DFT results

HSE06 on r²SCAN+rVV10 geometries predicts that antiparallel bilayer ZnI2 (CdI2 structure) in AbC AcB stacking (bottom-up stacking notation, uppercase anions) (remark: not checked against measurements) has a ΔV (electrostatic potential averaged over atomic sites, top layer − bottom layer) of 5.0 mV.
HSE06 on r²SCAN+rVV10 geometries gives an α-In2Se3-like In2Te3 homobilayer in AcBbA BcCaB registry (bottom layer tetrahedral side up, top layer tetrahedral side down) (bottom-up stacking notation, uppercase anions) (remark: not checked against measurements; a layer's own planes slip at some shifts, so it may keep its form only by symmetry) a ΔV (electrostatic potential averaged over atomic sites, top layer − bottom layer) of -29.7 mV.
rev-vdW-DF2 with spin-orbit coupling predicts that R-type (parallel) bilayer GaSe with the stacking sequence AbbA BccB (under +2% biaxial strain, stacking listed bottom to top, anions in uppercase) (remark: not checked against measurements) has a ΔV (electrostatic potential averaged over atomic sites, top layer − bottom layer) of -22.9 mV.